Simulation summary

formula & functional & remark & computed Tauc optical gap [eV] & index of refraction at 633 nm \\
\hline
non-crystalline Hf₀.₅₂Nb₀.₂₂Ti₀.₁₅Al₀.₁₁O₂.₀₅₅ & r²SCAN with HSE06's shift & a learned potential made the glass & 4.338 & 2.143 \\